DFT results

| crystal | symmetry | method | C11 [GPa] | C12 [GPa] | C13 [GPa] | C33 [GPa] | C44 [GPa] | C66 [GPa] |
|---|---|---|---|---|---|---|---|---|
| Hf2RuPdSb2 | I-42d | DFT (r2SCAN) | 222 | 107 | 108 | 227 | 71.4 | 70.1 |
| FeMoNb2 | No. 123 | DFT (r2SCAN) | 321 | 122 | 122 | 328 | 47.2 | 43.3 |